DFT results

At the r2SCAN on a learned potential's paths level, In migration by the interstitial mechanism in Sc2CuIn8 in P4/mmm (path: the easiest) shows a migration energy ΔEm of 0.49 eV.

At the HSE level, Cr interstitial migration in SnO in P4/nmm, #129 (tetragonal, +1 charge state, unpaired electrons: 3) (remark: If the spin changes on the way, to 5 unpaired electrons, the barrier in r2SCAN could be as low as 1.24 eV; If the spin changes on the way, to 5 unpaired electrons, the barrier in HSE06 could be as low as 1.06 eV) shows an Em in the (0 0 1) plane of 1.79 eV.

At the HSE level, Ti migration by the interstitial mechanism in LaAlO3 in R-3c (rhombohedral, charge +2) (remark: At the highest saddle the closed shell isn't the lowest electronic state; If the spin changes on the way, to 2 unpaired electrons, the barrier in r2SCAN could be as low as 0.64 eV; If the spin changes on the way, to 2 unpaired electrons, the barrier in HSE06 could be as low as 0.59 eV) shows a migration energy along [1 2 -1] of 1.14 eV.

At the CCSD(T) embedded in RPA+ level, P migration by the interstitial mechanism in BAs (zinc-blende, charge -1) (remark: HSE06's own value at that k-point differs by 0.33 eV from that with the cell's usual sampling, so the defect's levels disperse or its state differs; The region's orbitals weren't clearly set apart from the rest in both structures, so the two regions may not be alike; this method missed its lab check) shows a migration energy for three-dimensional diffusion of 1.61 eV.

At the HSE06 on a learned potential's paths level, Al migration by the interstitial mechanism in AlN in F-43m (charge: 3, path: the easiest) shows a migration energy ΔEm of 2.58 eV.

At the HSE level, Ar migration by the interstitial mechanism in GaP (zinc-blende, charge 0) shows a migration energy for three-dimensional diffusion of 0.90 eV.

At the HSE level, Zn interstitial migration in Ge (+2 charge state) shows a migration barrier in all three dimensions of 0.25 eV.

According to r²SCAN, Cl interstitial migration in SiC in P63mc, #186 (4H, -1 charge state) has an Em in the (0 0 1) plane of 1.24 eV and an upper-bound estimate of the three-dimensional migration energy barrier of 1.82 eV.

At the HSE level, Ta interstitial migration in BN (zinc-blende, +2 charge state, unpaired electrons: 1) (remark: this method missed its lab check) shows a migration energy for three-dimensional diffusion of 2.32 eV.

According to r²SCAN, Br migration by the interstitial mechanism in ZnTe (zinc-blende, charge -1) (remark: this method missed its lab check) has a migration energy for three-dimensional diffusion of 0.90 eV.

According to r2SCAN+rVV10 on a learned potential's paths, Sb interstitial migration in Ba2ZnSb2 in Ibam, #72 (path: the easiest) has a migration energy ΔEm of 0.50 eV.

According to RPA+ on HSE06's orbitals, Hf interstitial migration in SiGe (ordered zinc-blende, neutral, unpaired electrons: 2) (remark: If the spin changes on the way, to 0 unpaired electrons, the barrier in HSE06 could be as low as 1.75 eV; The program warned of gap_may_close) has a migration energy for three-dimensional diffusion of 1.96 eV.

At the HSE06 on a learned potential's paths level, Zn migration by the interstitial mechanism in ilmenite-type ZnSiO3 in R-3 (charge: 2, path: the easiest) (remark: In the semilocal functional, the barrier in all three directions came out 0.06 eV below that of the easiest path, which can't be so. The two calculations each had a search of their own, and differ in their size corrections or in the hops that they took to DFT, so both are that unsure. HSE06's barrier rests on the search for the easiest path, and may be as unsure) shows a migration energy ΔEm of 1.93 eV.

At the HSE level, Au migration by the interstitial mechanism in HfZrO4 in Pc (ordered ferroelectric, charge +3) (remark: r2SCAN's barrier changed by +0.33 eV from the smaller supercell to the larger, so it may not be converged in the cell's size) shows a migration energy along [1 0 0] of 2.33 eV.

At the HSE06 on a learned potential's paths level, N migration by the vacancy mechanism in Ga3AlN4 in Cm (charge: -3, path: the easiest) shows a migration energy ΔEm of 2.72 eV.

According to r²SCAN, Ge interstitial migration in Y3Al5O12 in Ia-3d, #230 (garnet, +2 charge state) has a migration energy along [1 1 -1] of 0.91 eV and an upper-bound estimate of the three-dimensional migration energy barrier of 1.07 eV.